formula  space group  method  result
Tl3HfS2  R3m  r²SCAN+rVV10  formation enthalpy -0.87 eV per atom
Bi2SeS2  Pnma  r²SCAN  shear modulus 12 GPa; Young's modulus 32 GPa